Calculated properties

| crystal | symmetry | method | magnetic moment [μB/atom] |
|---|---|---|---|
| AuPd4Ti4 | No. 139 | r2SCAN | 0.24 |